Calculated properties

Compound, Space group, System, Method, Result
wurtzite CdS, P63mc, Cu on Cd's site, r²SCAN+rVV10, "nearest-neighbour Cu–S distance, charge state 0 2.32 Å; Δr(Cu) from the lattice site, q = 0 0.02 Å"
3R-MoS2, R3m, Cu on Mo's site, DD-RSH-CAM, "nearest-neighbour Cu–S distance, charge state 0 2.33 Å; Δr(Cu) from the lattice site, q = 0 0.38 Å; nearest-neighbour Cu–S distance, charge state -1 2.33 Å; Δr(Cu) from the lattice site, q = -1 0.37 Å; nearest-neighbour Cu–S distance, charge state -2 2.32 Å; Δr(Cu) from the lattice site, q = -2 0.43 Å"